We ran r2SCAN+rVV10 on SiAs2S5 (C2) and found that its density is 2.56 g/cm³, its energy above competing phases is 71 meV/atom and its cohesive energy is 3.61 eV/atom.
When Mg2TiO3 (Immm) is calculated with r2SCAN+U, the density is 4.03 g/cm³ and the energy above competing phases is 103 meV/atom.
We ran r2SCAN+rVV10 on YBiIn2O6 (P2_1/m) and found that its density is 7.86 g/cm³ and its energy above competing phases is 33 meV/atom.
When Mg3Mo (P-1) is calculated with DFT-r2SCAN, the density is 3.38 g/cm³, the energy above competing phases is 67 meV/atom, the cohesive energy is 2.62 eV/atom and the states at Fermi level is 0.43 per eV per atom.
We ran r2SCAN+U on CaFeRuO4 (P2_1/c) and found that its density is 5.70 g/cm³ and its energy above competing phases is 55 meV/atom.
When CaNiN2 (C2/m) is calculated with DFT-r2SCAN, the density is 3.70 g/cm³, the energy above competing phases is 57 meV/atom, the cohesive energy is 4.60 eV/atom and the states at Fermi level is 0.24 per eV per atom.
We ran r2SCAN+rVV10 on Al3NTe3 (P6_3/m) and found that its density is 3.95 g/cm³, its energy above competing phases is 112 meV/atom and its cohesive energy is 4.11 eV/atom.
When NbInSn (P4/mbm) is calculated with DFT-r2SCAN, the density is 7.54 g/cm³, the energy above competing phases is 94 meV/atom, the cohesive energy is 4.07 eV/atom and the states at Fermi level is 0.34 per eV per atom.
We ran r2SCAN+rVV10 on Pb2TiO6 (P6_3/mmc) and found that its density is 7.59 g/cm³, its energy above competing phases is 272 meV/atom and its cohesive energy is 4.68 eV/atom.
We ran DFT-r2SCAN on NdCr2Fe2Al8 (Fmmm) and found that its density is 4.66 g/cm³, its energy above competing phases is 28 meV/atom and its states at Fermi level is 0.34 per eV per atom.
When Sr2CoTeSe5 (I-4m2) is calculated with DFT-r2SCAN, the density is 5.34 g/cm³, the energy above competing phases is 171 meV/atom, the cohesive energy is 3.58 eV/atom and the states at Fermi level is 0.35 per eV per atom.
We ran r2SCAN+rVV10 on BeSi2Sb2 (C2/c) and found that its density is 4.40 g/cm³, its energy above competing phases is 50 meV/atom and its cohesive energy is 3.77 eV/atom.
We ran r2SCAN+rVV10 on V3Se5 (P-1) and found that its density is 5.68 g/cm³, its energy above competing phases is 11 meV/atom, its cohesive energy is 4.49 eV/atom and its states at Fermi level is 0.15 per eV per atom.
When YSnVS5 (Pbam) is calculated with r2SCAN+rVV10, the density is 4.13 g/cm³, the energy above competing phases is 85 meV/atom and the cohesive energy is 4.78 eV/atom.
We ran DFT-r2SCAN on BeGa2SiN4 (Pc) and found that its density is 4.95 g/cm³, its energy above competing phases is 22 meV/atom and its cohesive energy is 5.17 eV/atom.
We ran DFT-r2SCAN on La2PrScSe6 (Pnnm) (non-spin-polarized) and found that its density is 5.87 g/cm³.
We ran DFT-r2SCAN on LiNb2O4 (Pnnm) and found that its density is 5.44 g/cm³, its energy above competing phases is 103 meV/atom, its cohesive energy is 6.27 eV/atom and its states at Fermi level is 0.46 per eV per atom.
We ran DFT-r2SCAN on Be2SiON2 (Cmc2_1) and found that its density is 3.17 g/cm³, its energy above competing phases is 28 meV/atom and its cohesive energy is 6.01 eV/atom.
We ran DFT-r2SCAN on CaZr5C3 (P4/mmm) and found that its density is 5.51 g/cm³, its energy above competing phases is 310 meV/atom, its cohesive energy is 6.36 eV/atom and its states at Fermi level is 0.65 per eV per atom.
We ran rev-vdW-DF2 on ClF (chlorine monofluoride) (Cmc2_1) and found that its density is 2.20 g/cm³ and its energy above competing phases is 118 meV/atom.
We ran DFT-r2SCAN on FeRu3 (Pm-3m) and found that its density is 11.28 g/cm³, its energy above competing phases is 176 meV/atom, its cohesive energy is 5.71 eV/atom and its states at Fermi level is 0.82 per eV per atom.
When Ag2OF (P2_1/c) is calculated with DFT-r2SCAN, the density is 7.40 g/cm³, the energy above competing phases is 21 meV/atom and the cohesive energy is 3.00 eV/atom.
We ran r2SCAN+rVV10 on NbNi3Se5 (Pmn2_1) and found that its density is 6.98 g/cm³, its energy above competing phases is 49 meV/atom, its cohesive energy is 4.43 eV/atom and its states at Fermi level is 0.41 per eV per atom.
When Ag2InGe (Cmcm) is calculated with DFT-r2SCAN, the density is 8.19 g/cm³, the energy above competing phases is 39 meV/atom, the cohesive energy is 3.01 eV/atom and the states at Fermi level is 0.23 per eV per atom.
When CoGa2Se3 (R-3m) is calculated with r2SCAN+rVV10, the density is 5.24 g/cm³, the energy above competing phases is 60 meV/atom and the cohesive energy is 3.71 eV/atom.
We ran r2SCAN+D4 on Bi2Sb2Se3 (R-3m) and found that its density is 7.08 g/cm³, its energy above competing phases is 9 meV/atom and its states at Fermi level is 0.02 per eV per atom.
When Sc5C3As (C2/m) is calculated with DFT-r2SCAN, the density is 4.00 g/cm³, the energy above competing phases is 43 meV/atom, the cohesive energy is 5.92 eV/atom and the states at Fermi level is 0.26 per eV per atom.
When Ca3TbAlTi3O12 (Ibca) is calculated with B3LYP, the density is 4.12 g/cm³ and the energy above competing phases is 42 meV/atom.
When V2Cr3Si (Cmcm) is calculated with DFT-r2SCAN, the density is 6.25 g/cm³, the energy above competing phases is 69 meV/atom, the cohesive energy is 4.30 eV/atom and the states at Fermi level is 0.55 per eV per atom.
When Ba2MnF7 (P2_1/c) is calculated with r2SCAN+U, the density is 4.78 g/cm³ and the energy above competing phases is 5 meV/atom.
We ran r2SCAN+U+rVV10 on V2MoO7 (P-1) and found that its density is 4.92 g/cm³ and its energy above competing phases is 23 meV/atom.
We ran DFT-r2SCAN on CaFe2ScN3 (P4_2/mmc) and found that its density is 4.26 g/cm³ and its cohesive energy is 5.21 eV/atom.